Simulation summary

| Crystal | Symmetry | Functional | Result |
|---|---|---|---|
| Cu2CdB2O6 | P21/c | r²SCAN | energy separation to the next valence band of the same spin 0.00 eV |
| Rb2Ni2TeO6 | C2/m | r2SCAN+U | energy separation to the next valence band of the same spin 0.00 eV |
| K3CeBi2Se6 | C2/m | r2SCAN+rVV10 | energy separation to the next valence band of the same spin 1.41 eV; separation of the valence-band edges of the two spin channels 1.41 eV |
| Rb2SrNiF6 | Fm-3m | r2SCAN+U | energy separation to the next valence band of the same spin 0.00 eV |
| Ra3MnSn2O9 | P-3m1 | r2SCAN+U | energy separation to the next valence band of the same spin 0.00 eV |
| LuCoO2 | R-3m | r2SCAN+U | energy separation to the next valence band of the same spin 0.93 eV |
| Fr2MnF5 | P4/mmm | r2SCAN+U | energy separation to the next valence band of the same spin 1.31 eV |
| K2NaNpBr8 | P2/m | r2SCAN+rVV10 | energy separation to the next valence band of the same spin 0.00 eV |